rev-vdW-DF2 gives ReTiS2Te2 (P3m1, #156) a mean density of states in a window of roughly ±0.2 eV centred on EF of 0.895 states/eV per atom. r2SCAN+D3(BJ) gives Tl2SbBi (P4/mmm, #123) (in the In2SbBi lattice) (remark: doubtful) a mean density of states in a window of roughly ±0.2 eV centred on EF of 0.441 states/eV per atom and an average vF of 5.986 10⁵ m/s. WC predicts that Cu7Ni (Fm-3m, #225) (+2% isotropic strain within the (001) plane) has a mean density of states in a window of roughly ±0.2 eV centred on EF of 0.325 states/eV per atom, a strain-induced change in total energy of 2.565 meV/atom and an average in-plane normal stress (+ tensile, − compressive) of 2.070 GPa. DFT (LDA) gives Ag2AuPtLu4 (R-3m, #166) a mean density of states in a window of roughly ±0.2 eV centred on EF of 0.532 states/eV per atom. DFT-PBE gives NiFe (R-3m) (+1.6% biaxial strain in the (0001) plane, other dimensions held) a mean density of states in a window of roughly ±0.2 eV centred on EF of 0.987 states/eV per atom, an average vF of 3.262 10⁵ m/s, a DOS spin polarization near EF of -66.60 %, a largest single-site spin moment (m_max) of 2.622 μ_B and an average in-plane normal stress (+ tensile, − compressive) of 6.185 GPa. In the lab, unstrained Fe0.5Ni0.5 (alloy, Fm-3m) shows an ordered moment of 2.6 μB (for Fe, neutron diffraction and magnetometry). DFT-r2SCAN predicts that HfTiSe2Te2 (P3m1) (remark: doubtful) has a mean density of states in a window of roughly ±0.2 eV centred on EF of 0.210 states/eV per atom. DFT-r2SCAN predicts that PdPtFe (P3m1, #156) (in the FePtNi lattice) has a mean density of states in a window of roughly ±0.2 eV centred on EF of 0.612 states/eV per atom, an average vF of 5.552 10⁵ m/s, a DOS spin polarization near EF of -52.73 % and a largest single-site spin moment (m_max) of 3.152 μ_B. DFT-r2SCAN gives TaGe2Sb (R3m, #160) (+3% isotropic strain within the (0001) plane) a mean density of states in a window of roughly ±0.2 eV centred on EF of 0.535 states/eV per atom, an average vF of 3.440 10⁵ m/s, a strain-induced change in total energy of 14.83 meV/atom and an average in-plane normal stress (+ tensile, − compressive) of 3.602 GPa. DFT-PBEsol gives Zr2SiGe (Pmn2_1, #31) ((001) plane strained biaxially by -3%, remaining dimensions unchanged) a mean density of states in a window of roughly ±0.2 eV centred on EF of 0.258 states/eV per atom, a strain-induced change in total energy of 37.64 meV/atom and an average in-plane normal stress (+ tensile, − compressive) of -12.14 GPa. DFT-PBEsol predicts that Zn2CdOTe2 (Cm, #8) has a mean density of states in a window of roughly ±0.2 eV centred on EF of 0.057 states/eV per atom. DFT (LDA) gives NbRuB (P-62m) (on the lattice of NbFeB) a mean density of states in a window of roughly ±0.2 eV centred on EF of 0.564 states/eV per atom. DFT-PBEsol gives CaPtCdSn (Amm2) (+1.5% biaxial strain in the (010) plane) a mean density of states in a window of roughly ±0.2 eV centred on EF of 0.365 states/eV per atom, a strain-induced change in total energy of 3.195 meV/atom and an average in-plane normal stress (+ tensile, − compressive) of 1.514 GPa.